Task: estimate the ωB97X-D3(BJ) result for gaseous Cr(C2H4)(CO)4 (name: tetracarbonyl(ethylene)chromium).
Answer: center-to-ligand d_min(Cr–C) 1.837 angstrom, longest center-to-ligand Cr–C distance 2.195 angstrom, minimum bond angle θ(C–Cr–C) 85 °, max. bond angle C-Cr-C 168 °, smallest C-Cr-C2H4 angle 96 degrees and largest C-Cr-C2H4 angle 159 degrees